First-principles data

Ti3RhPt2 in P4/mmm by r²SCAN -> G-modulus 81.3 GPa, Young's modulus E 216 GPa, Poisson's ratio σ 0.33, crystal density 11.6 g/cc, bulk modulus (K) 207 GPa, universal elastic anisotropy index 0.60
cubic Sr$_3$Ir$_4$Ge$_4$ in I$\bar{4}$3m by r²SCAN -> closest Ir–Ge contact distance 2.40 angstrom, closest Sr–Ge contact distance 3.16 angstrom